First-principles data

WC predicts that Hf6ZrMoN4 (hafnium zirconium molybdenum nitride) in Imm2, #44 (remark: doubtful: it includes the strain energy of another functional's geometry) has an enthalpy of mixing ΔH_mix from the Amm2 end members Hf3ZrN2 and Hf3MoN2 of 5.524 meV/atom.